Calculated properties

cubic ordered InAs0.875P0.125 (F-43m) by r2SCAN+rVV10 -> rms displacement along one axis at 298 K (In) 0.113 Å, rms displacement along one axis at 298 K (As) 0.105 Å, rms displacement along one axis at 298 K (P) 0.102 Å
rhombohedral FeAlF6 (R-3) by r2SCAN+U -> rms displacement along one axis at 298 K (Fe) 0.068 Å, rms displacement along one axis at 298 K (Al) 0.069 Å, rms displacement along one axis at 298 K (F) 0.097 Å
K2NiF4-type K2MgF4 by r2SCAN -> rms displacement along one axis at 298 K (K) 0.114 Å, rms displacement along one axis at 298 K (Mg) 0.083 Å, rms displacement along one axis at 298 K (F) 0.114 Å
triclinic Fe(C4H4N8)(SCN)2·2H2O (P-1) by r2SCAN+rVV10 -> rms displacement along one axis at 298 K (Fe) 0.108 Å, rms displacement along one axis at 298 K (C) 0.131 Å, rms displacement along one axis at 298 K (O) 0.137 Å, rms displacement along one axis at 298 K (N) 0.126 Å, rms displacement along one axis at 298 K (H) 0.191 Å, rms displacement along one axis at 298 K (S) 0.154 Å
orthorhombic lanthanum scandium oxide by r2SCAN -> rms displacement along one axis at 298 K (La) 0.073 Å, rms displacement along one axis at 298 K (Sc) 0.062 Å, rms displacement along one axis at 298 K (O) 0.085 Å
hexagonal Zr6FeGa2 (P-62m) by r2SCAN -> rms displacement along one axis at 298 K (Zr) 0.083 Å, rms displacement along one axis at 298 K (Fe) 0.090 Å, rms displacement along one axis at 298 K (Ga) 0.095 Å
cubic Co3MnSe4 (P-43m) by r2SCAN -> rms displacement along one axis at 298 K (Co) 0.109 Å, rms displacement along one axis at 298 K (Mn) 0.096 Å, rms displacement along one axis at 298 K (Se) 0.104 Å
monoclinic hafnium fluoride (HfF4) (C2/c) by r2SCAN -> rms displacement along one axis at 298 K (Hf) 0.053 Å, rms displacement along one axis at 298 K (F) 0.103 Å
half-Heusler TbNiSb by r2SCAN -> rms displacement along one axis at 298 K (Tb) 0.071 Å, rms displacement along one axis at 298 K (Ni) 0.084 Å, rms displacement along one axis at 298 K (Sb) 0.070 Å
orthorhombic KBi2CuS4 (Cmc21) by r2SCAN -> rms displacement along one axis at 298 K (K) 0.153 Å, rms displacement along one axis at 298 K (Bi) 0.118 Å, rms displacement along one axis at 298 K (Cu) 0.153 Å, rms displacement along one axis at 298 K (S) 0.121 Å
hexagonal Zr3Cu4Si2 (P-62m) by r2SCAN -> rms displacement along one axis at 298 K (Zr) 0.066 Å, rms displacement along one axis at 298 K (Cu) 0.077 Å, rms displacement along one axis at 298 K (Si) 0.067 Å
brannerite-type manganese(II) metavanadate (C2/m) by r2SCAN+U -> rms displacement along one axis at 298 K (Mn) 0.091 Å, rms displacement along one axis at 298 K (V) 0.070 Å, rms displacement along one axis at 298 K (O) 0.093 Å